Simulation summary

Compound	Symmetry	System	Functional	Remark	Result
GaP	P3m1	Pb substituting for Ga, 1 in 18	MS2	doubtful: the moment doesn't fit the electron count, so bands are partly filled on this k-mesh	net spin moment of the cell 0.510 μB; largest spin moment on one atom 0.044 μB
In4GaP2As3	Cm, No. 8	v_In^0 (site 2 of 4), 30-site supercell	DFT-PBE	doubtful: the moment doesn't fit the electron count, so bands are partly filled on this k-mesh	net spin moment of the cell 0.744 μB; largest spin moment on one atom 0.233 μB
Cd2GeSiO6	R3, No. 146	Ga_Si, site fraction 1/4	DFT (LDA)	-	net spin moment of the cell 0.999 μB; largest spin moment on one atom 0.065 μB
ZnS	Cm	neutral Zn vacancy (site 1 of 5), 30-atom cell	DFT (LDA)	-	net spin moment of the cell 0.078 μB; largest spin moment on one atom 0.013 μB
CdMnTi2O6	Pc	In substituting for Cd, 1 in 4	DFT-PBEsol	not the ground state; doubtful: the moment doesn't fit the electron count, so bands are partly filled on this k-mesh	net spin moment of the cell 20.22 μB; largest spin moment on one atom 3.987 μB
ZrSn3S4Se4	P3m1, No. 156	Bi_S (site 1 of 4), site fraction 1/12	PBE+D3(BJ)	doubtful: the moment doesn't fit the electron count, so bands are partly filled on this k-mesh	net spin moment of the cell 0.712 μB; largest spin moment on one atom 0.082 μB
InAlO3	P63/mmc, No. 194	F_i^0, 30-site supercell	DFT-PBE	-	net spin moment of the cell 1 μB; largest spin moment on one atom 0.175 μB
TaNbV2O10	Pm, No. 6	N_O (site 10 of 10), 10% N substitution	HSEsol	doubtful	net spin moment of the cell 1 μB; largest spin moment on one atom 0.779 μB
cubic Cs3AlF6	-	v_Cs^0 (6-fold site), 40-site supercell	r²SCAN+D4	-	net spin moment of the cell 1 μB; largest spin moment on one atom 0.103 μB
Pb3GeSi3C5	P3m1	neutral Pb vacancy (site 1 of 3), 36-atom cell	DFT-PBE	doubtful: the moment doesn't fit the electron count, so bands are partly filled on this k-mesh	net spin moment of the cell 2.75 μB; largest spin moment on one atom 0.260 μB
Sc5InN6	Cmmm, No. 65	C_N (site 1 of 4), site fraction 1/12	DFT-PBE	doubtful	net spin moment of the cell 0.178 μB; largest spin moment on one atom 0.040 μB
Zn5S2Te3	Cm	neutral Zn vacancy (site 2 of 5), 30-atom cell	DFT-PBE	doubtful	net spin moment of the cell 0.000 μB
Bi2InSbTe6	-	Ti substituting for Bi (site 2 of 2) in a sheet, 1 in 4	DFT-PBEsol	doubtful	net spin moment of the cell 0.333 μB; largest spin moment on one atom 0.152 μB
Li2TiWO6	R3, No. 146	Li_Ti^0, 40-site supercell	DFT-PBEsol	-	net spin moment of the cell 3 μB; largest spin moment on one atom 0.594 μB
otavite (CdCO3)	-	B_C, 25% B substitution	DFT-PBEsol	doubtful	net spin moment of the cell 0.437 μB; largest spin moment on one atom 0.140 μB
Mg3Al2O6	R3m	N substituting for O (site 1 of 6), 5.56% N	PBE+D3(BJ)	-	net spin moment of the cell 1 μB; largest spin moment on one atom 0.847 μB
MoCoSi	F-43m, No. 216	Pb_Mo, site fraction 1/8	optB86b-vdW	-	net spin moment of the cell 0.001 μB; largest spin moment on one atom 0.001 μB
RhCo	R-3m	Au substituting for Rh, 1 in 16	r²SCAN+rVV10	doubtful	net spin moment of the cell 42.28 μB
Al7P2As5	R3m, No. 160	Ge_As (site 4 of 5), site fraction 1/15	PBE+D3(BJ)	doubtful: the moment doesn't fit the electron count, so bands are partly filled on this k-mesh	net spin moment of the cell 0.556 μB; largest spin moment on one atom 0.084 μB
2H-WSe2	-	Cl_Se, site fraction 1/16	DFT (LDA)	doubtful: the cell may not be fully relaxed	net spin moment of the cell 0.001 μB; largest spin moment on one atom 0.000 μB
MnBi2Te4	-	Bi_Mn^0 in a sheet, 28-site supercell	DFT-PBE	doubtful: the moment doesn't fit the electron count, so bands are partly filled on this k-mesh	net spin moment of the cell 15.46 μB; largest spin moment on one atom 4.503 μB
Ge3Si3N8	Pm, No. 6	v_Si^0 (site 2 of 3), 28-site supercell	SCAN	-	net spin moment of the cell 4 μB; largest spin moment on one atom 0.715 μB
YSc2InN4	I-4m2, No. 119	v_Sc^0 (site 1 of 2), 40-atom supercell at -0.75% (001) epitaxial strain	DFT-PBEsol	doubtful: the moment doesn't fit the electron count, so bands are partly filled on this k-mesh	net spin moment of the cell 1.295 μB; largest spin moment on one atom 0.325 μB
SnSSe	P3m1, No. 156	P_S (site 2 of 2), site fraction 1/8	PBE+D3(BJ)	doubtful	net spin moment of the cell 0.096 μB; largest spin moment on one atom 0.020 μB
GaAlN2	P3m1, No. 156	Pb_Ga (site 1 of 2), site fraction 1/8	TPSS	doubtful: the moment doesn't fit the electron count, so bands are partly filled on this k-mesh	net spin moment of the cell 0.875 μB; largest spin moment on one atom 0.188 μB
Ga5PAs4	Cm, No. 8	v_As^0 (site 1 of 4), 30-site supercell	DFT-PBEsol	doubtful	net spin moment of the cell 0.231 μB; largest spin moment on one atom 0.026 μB
SD-Li2PNO2	-	N_i^0, 48-site supercell	r²SCAN+D3(BJ)-ATM	-	net spin moment of the cell 1 μB; largest spin moment on one atom 0.210 μB
high-temperature tetragonal NbPO5	-	Hf_Nb, site fraction 1/4	DFT-PBEsol	-	net spin moment of the cell 0.925 μB; largest spin moment on one atom 0.308 μB
cubic RbCdF3	Pm-3m	neutral Cd vacancy, 40-atom cell	DFT (LDA)	doubtful: the moment doesn't fit the electron count, so bands are partly filled on this k-mesh	net spin moment of the cell 0.955 μB; largest spin moment on one atom 0.059 μB
Sn3Ge2	Cm, No. 8	v_Sn^0 (site 2 of 6), 30-site supercell	DFT (r2SCAN)	doubtful	net spin moment of the cell 0.227 μB; largest spin moment on one atom 0.036 μB
GeSiN2O	P1, No. 1	v_N^0 (next to 2 Ge and 1 Si), 30-site supercell	mBJ	-	net spin moment of the cell 1 μB; largest spin moment on one atom 0.353 μB
Pb5SeTe4	I4/mmm, No. 139	Sb_Pb (next to 1 Se and 5 Te), 10% Sb substitution	PBE0	doubtful	net spin moment of the cell 0.000 μB; largest spin moment on one atom 0.000 μB